DFT results

Compound & Space group & Case & Functional & Compression modulus [GPa] \\
\hline
ZrSiC$_2$ & P3m1 & P3m1-type order, 38% pairs of dissimilar atoms & PET-OMAD-S (machine-learned potential) & 161 \\
rhombohedral KBiF4 & R-3m & - & SevenNet-l3i5 (machine-learned potential) & 42 \\